First-principles data

Calculations on S_i migration in polar orthorhombic HfO2 (2+ charge state) with r2SCAN yield a ΔEm ([0 0 1] direction) of 1.12 eV, an upper bound to the energy barrier for 2D migration in the (0 1 0) plane of 1.69 eV and a three-dimensional diffusion barrier (upper limit) of 1.70 eV.
With r2SCAN, we obtain for cobalt-vacancy-assisted migration of cobalt-site magnesium in hcp Co (remark: In r2SCAN this host's supercell distorts by itself, as its close-packed layers shift by about 0.02 Å into pairs, which gains about 0.3 eV) a migration barrier in all three dimensions of 0.95 eV and a Qd of 2.44 eV.
With r2SCAN, we obtain for Si_i migration in InP (2+ charge state) a migration energy for three-dimensional diffusion of 1.26 eV.
Calculations on Sn_i migration in SnTe [Pnma] (ion charge: 2, path: the easiest) with HSE06 on a learned potential's paths yield an activation barrier for hopping of 0.12 eV.